CrVS3 (P21/m) by DFT-r2SCAN → net spin moment 0.0 μ_B/atom
Li2MgSiSe4 (I-4) by HISS → theoretical HISS band gap 4.27 eV, theoretical HISS minimum direct gap minus fundamental gap 0.03 eV
InGaTe2 (P63mc) by r²SCAN+rVV10 → bulk modulus B 24 GPa
ZnGaAl2SiN5 (P21), (10-1) face by DFT-r2SCAN → surface energy 2.2 J m⁻²
LiAl2PN4 (Pmn21) by DFT-r2SCAN → V/N 10 Å³ per atom
Ce2Ac2O7 (Fd-3m), (331) face by r²SCAN+rVV10 → surface energy 1.2 J m⁻²
SrCaHf2O6 (R3) by DD-RSH-CAM with spin-orbit coupling → theoretical band-gap energy 7.4 eV
ScGe2 (Cmcm), (041) surface by DFT (LDA) → surface energy 1.5 J m⁻²
ZnBe2N2 (R-3m) by r²SCANh → theoretical band-gap energy 1.7 eV
KNa3Ga4Te8 (P21) by DFT-r2SCAN → net spin moment 0.0 μ_B/atom
Mg2HfTe4 (Cmmm) by r²SCAN+rVV10 → net spin moment 0.0 μ_B/atom
Sc3Ti3C4 (P-3m1) by r²SCAN, for its lowest face → E_surf 1.55 J m⁻², Φ 3.39 eV
Sr3SnS (Pnma) by r²SCAN+rVV10 → heat of formation -1.4 eV/atom
h-BN-type MgO by DFT-r2SCAN → bulk modulus B 138 GPa; vs experimental value: MgO (phase not stated): bulk modulus 156 GPa (isothermal, Murnaghan fit to 94.1 GPa, diamond anvil compression)
LiSnSi3P4 (C2/m) by r²SCAN+rVV10 → net spin moment 0.0 μ_B/atom
HfZr2O6 (Pbca) by DFT-r2SCAN → G 99 GPa, Young's modulus E 257 GPa